Simulation summary

r2SCAN+SOC gives W3NbRh2 in Fmm2 a density of states within about 0.2 eV of the Fermi energy of 0.911 states/eV per atom.